At the r2SCAN+rVV10 level, Re_ad on free-standing ML 2H-WSe₂ (remark: the same atoms are lower as another defect; not checked against measurements) shows a formation energy when neutral (from hcp Re) of 6.10 eV.

At the r2SCAN+rVV10 level, Zn on S's site in free-standing monolayer 2H-WS2 (remark: not checked against measurements) shows a formation energy when neutral (from hcp Zn and α-S) of 4.18 eV.